Calculated properties

hexagonal strontium(0001)/CsCl-type YbIn(110) interface; r2SCAN+rVV10; work per unit area to separate the interface into two free surfaces 1.28 J m-2; d_min (film–substrate) 3.43 Å; contact potential difference -0.87 eV
In2Se3-tet/In2Se3-oct bilayer; r2SCAN+rVV10 (remark: unreliable, as it has next to no gap); Eb 12.09 meV/Å²; interlayer distance d 3.475 Å; interface dipole -0.197 eV
2L-TaTe₂; r2SCAN+rVV10; normal stiffness per unit area 70.0 GPa/nm; interlayer shear force constant per unit area 28.3 GPa/nm; interlayer gap between outermost atomic planes 2.795 Å
δ-Ni₂Si(100)/tetragonal dinickel boride (211) interface; r2SCAN+rVV10; work per unit area to separate the interface into two free surfaces 4.52 J m-2; d_min (film–substrate) 2.01 Å; contact potential difference -0.80 eV
monoclinic Bi₂Se₃O₁₀(110) covered by cubic lanthanum monoselenide (100); r2SCAN+rVV10 with HSE06 band edges (remark: this method failed a lab check: a barrier's change between two metals on one substrate); barrier height ΦBp 4.14 eV
Fm-3m Al(111) on Fm-3m Ni(111); r2SCAN+rVV10; work per unit area to separate the interface into two free surfaces 4.01 J m-2; d_min (film–substrate) 2.24 Å; contact potential difference -0.85 eV
monoclinic XeF₃(010)/orthorhombic barium titanate (100) junction; r2SCAN+rVV10 with HSE06 band edges; Ev(film) - Ev(substrate) -1.37 eV; Ec(film) - Ec(substrate) -0.65 eV
aragonite-type lanthanum borate (101)/monoclinic scandium niobate (010) junction; r2SCAN+rVV10 with HSE06 band edges; Ev(film) - Ev(substrate) 0.39 eV; Ec(film) - Ec(substrate) 1.99 eV
tungsten disilicide/β-Ga₂O₃(100) Schottky contact; r2SCAN; specific interfacial energy 1.49 J m-2
trigonal BaMg₂As₂(0001)/tetragonal lanthanum oxytelluride (101) junction; r2SCAN+rVV10 with HSE06 band edges; Ev(film) - Ev(substrate) 0.43 eV; Ec(film) - Ec(substrate) -0.61 eV
erbium bismuthide/aluminum nitride (0001) Schottky contact; r2SCAN with HSE06 band edges (remark: this method failed its lab check; 4f levels left out); barrier height ΦBn 2.21 eV; barrier height ΦBp 3.40 eV
monoclinic zirconium trisulfide (001) covered by orthorhombic ditungsten carbide (010); r2SCAN+rVV10 with HSE06 band edges (remark: this method failed a lab check: a barrier's change between two metals on one substrate); barrier height ΦBn 0.31 eV; barrier height ΦBp 1.66 eV
crystalline AuPt on a-Al₂O₃, with 2 O/nm² at the interface; r2SCAN (remark: a learned potential made the glass); work function of the separated electrode 5.934 eV; work of separation W_sep without relaxation 0.986 J m-2
cubic lead selenide (100)/trigonal hafnium disulfide (0001) junction; r2SCAN+rVV10 with HSE06 band edges; Ev(film) - Ev(substrate) 1.69 eV
cubic titanium carbide (100)/cubic cobalt(II) oxide (100) interface; r2SCAN+rVV10 (remark: this method failed a lab check: work of separation); work per unit area to separate the interface into two free surfaces 3.08 J m-2
hexagonal palladium monotelluride (10-10)/rhombohedral rhodium trifluoride (10-14) interface; r2SCAN+rVV10 (remark: this method failed a lab check: work of separation); work per unit area to separate the interface into two free surfaces 1.34 J m-2
P42/mnm SnO2(100) on P-3m1 CaCd2Sb2(0001); r2SCAN+rVV10 with HSE06 band edges; Ev(film) - Ev(substrate) -3.71 eV; Ec(film) - Ec(substrate) -1.44 eV
α-FeSi₂/silicon(111) Schottky contact, with segregated Ir; r2SCAN with HSE06 band edges (remark: this method failed its lab check); barrier height ΦBn 0.73 eV; barrier height ΦBp 0.38 eV
orthorhombic distrontium silicide (001)/cubic germanium telluride (100) junction; r2SCAN+rVV10 with HSE06 band edges; Ev(film) - Ev(substrate) -0.17 eV; Ec(film) - Ec(substrate) 0.34 eV
a-Tb₀.₆Si₀.₄O₁.₇–4H-SiC interface; dielectric-dependent PBE0 (remark: a learned potential made the glass; 4f levels left out); calculated Eg of the dielectric 6.613 eV
HfRh on α-Ga2O3(0001); r2SCAN with HSE06 band edges (remark: this method failed its lab check); barrier height ΦBn 0.40 eV; barrier height ΦBp 4.22 eV
tetragonal iron platinum (001)/tetragonal Ga₂AsP(001) [zincblende (100)] interface; r2SCAN+rVV10; d_min (film–substrate) 2.52 Å; interface dipole -0.25 eV
K(110) on CaF2(110) (fluorite structure); r2SCAN+rVV10 with HSE06 band edges; barrier height ΦBn 2.08 eV
hexagonal cadmium(0001)/rhombohedral bismuth(0001) interface; r2SCAN+rVV10; work per unit area to separate the interface into two free surfaces 0.59 J m-2; d_min (film–substrate) 3.09 Å; contact potential difference -0.28 eV
P-6m2 NbN(10-10) on F-43m SiC(110); r2SCAN+rVV10; d_min (film–substrate) 1.79 Å; interface dipole -0.18 eV
C49 zirconium disilicide (001)/titanium dioxide (112) (I4₁/amd) interface; r2SCAN+rVV10 (remark: this method failed a lab check: work of separation); work per unit area to separate the interface into two free surfaces 1.17 J m-2
α-GaGeTe(0001) covered by orthorhombic copper monotelluride (001); r2SCAN+rVV10 with HSE06 band edges (remark: this method failed a lab check: a barrier's change between two metals on one substrate); barrier height ΦBn 0.91 eV; barrier height ΦBp -0.10 eV
trigonal zirconium diselenide (0001)/rhombohedral RbLaS₂(0001) junction; r2SCAN+rVV10 with HSE06 band edges; Ev(film) - Ev(substrate) -0.14 eV; Ec(film) - Ec(substrate) -2.73 eV
PtSi(110)/Si(111) contact with B dopant atoms on interfacial Si sites, 1.3×10¹⁴ cm⁻²; r2SCAN (remark: an idealized interface; this method failed its lab check); energy difference ΔE for Si-site substitution in bulk-like Si, measured from the main interface site 0.81 eV; energy at the substitutional site in the sixth Si atomic layer relative to the main interface site 0.71 eV; relative energy (Si site in the 3rd Si atomic layer vs. main interface site) 0.49 eV; dopant energy on the Si lattice site in the second Si atomic layer from the interface, relative to the primary interface site 0.36 eV; relative energy E_rel on a lattice site in the 1st atomic plane of Si (main interface site taken as zero) 0.00 eV; energy on the Si site in the first atomic layer of PtSi relative to the main interface site 0.22 eV
interface of Na0.5K0.5NbO3 with PbGe0.25Ti0.75O3 (substrate: PbGe0.25Ti0.75O3(001)); a dielectric-dependent hybrid+SOC (remark: this method failed a lab check: barrier for electrons); Ec(second layer) - Ec(first layer) 0.422 eV
Pt(001) on CaF2(110) (fluorite structure); r2SCAN+rVV10 (remark: this method failed a lab check: a work of adhesion's change between two substrates); reversible work per unit area to separate the interface into two free surfaces 0.64 J m-2; adhesion work (no more than twice the surface energy of the metal) 0.64 J m-2; wetting angle 138 degrees
crystalline Hf₃TaN₄ on a-ZrO₂, with 4.5 O/nm² at the interface; r2SCAN (remark: a learned potential made the glass; this method failed its lab check); effective gate work function φm,eff 3.873 eV